According to PET-OMat-S (machine-learned potential), a neutral missing carbon atom (VC) in HfC in I4/mmm, tetragonal ((001) biaxial strain ε = +1%, 32-atom cell, Hf-rich limit) has an E_f of -0.76 eV. According to PBE, a neutral interstitial oxygen atom (O_{i}) in W2S3Se in P3m1, trigonal (pure-element reservoirs, 24-atom supercell) (remark: doubtful: it includes the strain energy of another functional's geometry) has an E_f of 1.06 eV. According to optB88-vdW, a neutral aluminum antisite on the copper site (AlCu) (site 2 of 2) in Cu2InAlSe4 in I-4, tetragonal (pure-element reservoirs, 32-atom supercell) (remark: doubtful: it includes the strain energy of another functional's geometry) has an E_f of 1.14 eV. At the PET-OMat-S+D3(BJ) (machine-learned potential) level, a neutral missing selenium atom (VSe) (site 1 of 2) in 4H-SnSe2 ((0001) biaxial strain ε = -3%, 24-atom cell, Se-rich limit) shows an E_f of 1.38 eV. According to SevenNet-0 (machine-learned potential), a neutral N vacancy (site 1 of 6) in InGa3Al2N6 in P3m1 (36-atom cell, from the pure elements) has an E_f of 0.94 eV. According to PET-MAD-S 1.6 (machine-learned potential), a neutral Sb vacancy (site 4 of 7) in Ga4Al3Sb7 in Cm (42-atom cell, from the pure elements) has an E_f of 3.42 eV. At the PET-OMat-S (machine-learned potential) level, the neutral hydrogen self-interstitial (H_{i}) in RbKH2 in R-3m, rhombohedral (pure-element reservoirs, 28-atom supercell) shows an E_f of 1.01 eV. According to LDA, a neutral missing tellurium atom (VTe) (site 7 of 7) in ScGeBi3Te7 in P3m1, trigonal (pure-element reservoirs, 36-atom supercell) (remark: doubtful: it includes the strain energy of another functional's geometry) has an E_f of 3.22 eV.